Simulation summary

Task: estimate the MS-B86bl result for Co5Ga4Al [P4/mmm] (-1.5% uniaxial strain along [110]) (remark: doubtful: the average over energy may be far from the value at the Fermi level itself, and can even change the other way).
Answer: N(E) within ~0.2 eV of E_F 0.553 states/eV per atom

Q: What does DFT-r2SCAN give for Rh8Ge [#139] ((110) biaxial strain, ε = -1.5%)?
A: The N(E) within ~0.2 eV of E_F is 1.385 states/eV per atom and the ⟨σ_∥⟩ (tension positive) is -4.345 GPa.

Q: What does DFT-PBEsol give for MnFe5Ga2 [#139]?
A: The N(E) within ~0.2 eV of E_F is 1.096 states/eV per atom, the spin polarisation in the vicinity of the Fermi level is 7.04 %, the largest local spin magnetic moment μ_spin is 2.337 μB, the magnetocrystalline anisotropy energy (positive for an easy axis) is -0.020 meV/atom, the magnetocrystalline anisotropy energy density (positive for an easy axis) is -0.272 MJ/m³ and the m_L (most magnetic element) is 0.045 μB.

Q: What does DFT-HSE06 give for AlNb2Mo [Immm]?
A: The N(E) within ~0.2 eV of E_F is 0.545 states/eV per atom and the mean Fermi speed is 4.235 10⁵ m/s.

Q: What does DFT-HSE06 give for Ti3NbRu2 [P4/mmm] (on the lattice of Ti3NbCo2)?
A: The N(E) within ~0.2 eV of E_F is 0.489 states/eV per atom, the arithmetic mean of the Voigt and Reuss shear moduli is 113.4 GPa, the E_Hill is 295.9 GPa, the c11 is 488.2 GPa, the c12 is 162.3 GPa and the c13 is 161.6 GPa.

Task: estimate the optB88-vdW result for ZrSnSe2Te2 [P-3m1] (on the lattice of ZrPtSe2Te2).
Answer: N(E) within ~0.2 eV of E_F 0.316 states/eV per atom

Task: estimate the DFT (LDA) result for Hf2TiCrN4 [#25] ((100) biaxial strain, ε = +1.6%).
Answer: N(E) within ~0.2 eV of E_F 0.396 states/eV per atom, spin polarisation in the vicinity of the Fermi level -2.35 % and largest local spin magnetic moment μ_spin 1.855 μB

Task: estimate the DFT-PBEsol result for Ir2Cu2Al3 [#107] (lattice parameters set to Co2Cu2Al3 values).
Answer: N(E) within ~0.2 eV of E_F 0.203 states/eV per atom

Q: What does DFT-PBEsol give for Pt7In3 [#12]?
A: The N(E) within ~0.2 eV of E_F is 0.544 states/eV per atom.

Q: What does TM give for Al3N2As [I-4m2] (-1.5% biaxial strain in the (001) plane)?
A: The N(E) within ~0.2 eV of E_F is 0.138 states/eV per atom, the energy difference ΔE with respect to the unstrained lattice is 1.215 meV/atom and the ⟨σ_∥⟩ (tension positive) is -0.692 GPa.

Q: What does BEEF-vdW give for Au6InGe [#139]?
A: The N(E) within ~0.2 eV of E_F is 0.332 states/eV per atom.

Task: estimate the TM result for Sc5In4Ge [#123] ((110) biaxial strain, ε = +3%).
Answer: N(E) within ~0.2 eV of E_F 1.102 states/eV per atom

Task: estimate the BEEF-vdW result for Sc3HfCo4 [#47] ((001) biaxial strain, ε = -0.75%).
Answer: N(E) within ~0.2 eV of E_F 0.430 states/eV per atom, spin polarisation in the vicinity of the Fermi level 46.65 % and largest local spin magnetic moment μ_spin 0.607 μB

Q: What does DFT-r2SCAN give for TiPdAu6 [C2/m]?
A: The N(E) within ~0.2 eV of E_F is 0.555 states/eV per atom.

Task: estimate the SCAN+rVV10 result for P3Se2S2 [C2/m].
Answer: N(E) within ~0.2 eV of E_F 0.362 states/eV per atom

Task: estimate the DFT-PBEsol result for Cu2NF [#141].
Answer: N(E) within ~0.2 eV of E_F 0.804 states/eV per atom

Q: What does r2SCAN+rVV10 give for SrGe2P2 [R-3m] (+0.75% uniaxial strain along [0001])?
A: The N(E) within ~0.2 eV of E_F is 0.048 states/eV per atom, the energy difference ΔE with respect to the unstrained lattice is 0.237 meV/atom and the tension-positive uniaxial stress is 0.565 GPa.

Task: estimate the DFT (LDA) result for NbCuAl [#74].
Answer: N(E) within ~0.2 eV of E_F 0.530 states/eV per atom

Task: estimate the DFT-r2SCAN result for Co4Ru5 [#139] (under uniaxial strain of +1% in the [110] direction).
Answer: N(E) within ~0.2 eV of E_F 1.177 states/eV per atom, energy difference ΔE with respect to the unstrained lattice 1.267 meV/atom and tension-positive uniaxial stress 3.460 GPa

Q: What does DFT (LDA) give for VCo6Ge [#123]?
A: The N(E) within ~0.2 eV of E_F is 1.387 states/eV per atom, the spin polarisation in the vicinity of the Fermi level is -21.92 % and the largest local spin magnetic moment μ_spin is 1.268 μB.

Q: What does DFT (LDA) give for Mn6RuPd [#200] (remark: not the ground state)?
A: The N(E) within ~0.2 eV of E_F is 1.893 states/eV per atom, the spin polarisation in the vicinity of the Fermi level is 42.87 % and the largest local spin magnetic moment μ_spin is 2.240 μB.

Q: What does DFT-PBEsol give for CrNi5 [P4/mmm]?
A: The N(E) within ~0.2 eV of E_F is 1.555 states/eV per atom, the spin polarisation in the vicinity of the Fermi level is -47.38 % and the largest local spin magnetic moment μ_spin is 0.599 μB.

Q: What does TPSS give for MnPd5Si [#123] ((001) biaxial strain, ε = +3.6%)?
A: The N(E) within ~0.2 eV of E_F is 0.333 states/eV per atom, the spin polarisation in the vicinity of the Fermi level is 10.96 %, the largest local spin magnetic moment μ_spin is 3.999 μB, the energy difference ΔE with respect to the unstrained lattice is 23.88 meV/atom and the ⟨σ_∥⟩ (tension positive) is 6.525 GPa.

Task: estimate the DFT-PBEsol result for hexagonal ZrRuP ((11-20) biaxial strain, ε = -0.5%) (remark: doubtful: the average over energy may be far from the value at the Fermi level itself, and can even change the other way).
Answer: N(E) within ~0.2 eV of E_F 0.629 states/eV per atom